Simulation summary

Task: estimate the DFT (r2SCAN) result for antiperovskite Sc₃InB.
Answer: magnetic moment 0.00 Bohr magnetons per atom

Task: estimate the DFT (r2SCAN) result for helium in an interstitial position (Heᵢ) in CoCN₂ (space group P6₃/mmc).
Answer: binding energy of a single interstitial He atom -1.43 eV, relaxation volume Ω_rel of an interstitial helium atom 6.3 Å^3 and ΔM_tot of the cell on adding one He atom 0.00 μ_B

Task: estimate the DFT (PBEsol) result for Cu₂MgSiTe₄ (space group I4̄2m).
Answer: volume 27.2 Å^3/atom

Q: What does DFT (r2SCAN) give for sulfur in an interstitial position (Sᵢ) in Ti₃MoC₃ (space group Cmcm)?
A: The ΔM_tot of the cell on adding one S atom is 0.00 μ_B.